Computed values

CsAgSe (Cmcm, #63)
functional: r²SCAN
lowest optical phonon at the zone centre (negative if imaginary): 20.34 cm⁻¹

Ba₂ScSnO₆ (Fm3̄m, #225)
functional: TM
density of states within about 0.4 eV of the Fermi level: 0.721 states/eV per atom

Zr₃In₂Ga (P4/mmm, #123), -1.5% uniaxial strain parallel to [100]
functional: HSE
calculated band gap: 0.00 eV

YCu₂AlGa (I4mm, #107), P = 20 GPa
functional: GGA-PBEsol
change in volume: -13.54 %